Calculated properties

Within PBEsol, ZrNbCSi [P-3m1] (at the lattice parameters of ZrNbCGe) is found to have a density of states within about 0.2 eV of the Fermi level of 0.382 states/eV per atom.
BaCu2P4 [Fddd] was studied in HSEsol, where its calculated band gap equals 0.6 eV.